{"compound": "Fe2CoPt3", "space_group": "Cmmm", "method": "r²SCAN", "lattice constant a [Å]": 3.818, "lattice constant b [Å]": 11.56, "lattice constant c [Å]": 7.466, "density [g/cm³]": 15.23, "mean distance to the nearest neighbour [Å]": 2.662, "shortest distance between two atoms [Å]": 2.652}
{"compound": "Cs2TaSI5", "space_group": "I4mm", "method": "r²SCAN", "lattice constant a [Å]": 8.099, "lattice constant c [Å]": 11.79}